## Ti2AlN (space group P63/mmc), +1% biaxial strain in the (0001) plane
PBEsol+DMFT results
maximum dynamically screened moment of a d shell in the paramagnetic state: 0.078 μ_B
maximum equal-time d-shell moment: 1.554 μ_B
quasiparticle mass enhancement: 1.166

## RuAsTe (space group No. 14)
PBEsol+DMFT results
maximum dynamically screened moment of a d shell in the paramagnetic state: 0.025 μ_B
maximum equal-time d-shell moment: 1.400 μ_B

## VMoNbS₆ (space group No. 8)
PBEsol+DMFT results
maximum dynamically screened moment of a d shell in the paramagnetic state: 0.300 μ_B
maximum equal-time d-shell moment: 1.781 μ_B
quasiparticle mass enhancement: 1.196

## ZrTaCoSi₂ (space group No. 22)
PBEsol+DMFT results
maximum dynamically screened moment of a d shell in the paramagnetic state: 0.645 μ_B
maximum equal-time d-shell moment: 1.525 μ_B
quasiparticle mass enhancement: 1.516